Calculated properties

HSE06 hybrid DFT run on YSO [Cmce] finished: calculated band gap E_g = 2.2 eV
r2SCAN meta-GGA run on ordered CdSe0.125Te0.875 [#115] finished: directionally averaged hole effective mass (harmonic mean) = 0.210 m0